Calculated properties

CuZnHgBS₄ (I-4, tetragonal) was studied in PBEsol, where its cell volume per atom equals 17.4 A^3/atom.
Within r2SCAN, CdHg₃S₄ (Pmm2, orthorhombic) is found to have a cell volume per atom of 26.0 A^3/atom.
Within rev-vdW-DF2, TiMo₂S₂Se₄ (P3m1, trigonal) is found to have a cell volume per atom of 20.5 A^3/atom.
Within PBEsol, Hf₂ZrVN₄ (Pmmm, orthorhombic) (at 3 GPa) (remark: doubtful: the run may have ended in a false, metastable or unconverged electronic or spin state) is found to have a cell volume per atom of 10.7 A^3/atom.